{"formula": "Hf3Ru2Pd", "sg": "P4/mmm", "xc": "PBEsol+DMFT", "theoretical E_gap [eV]": 0.0}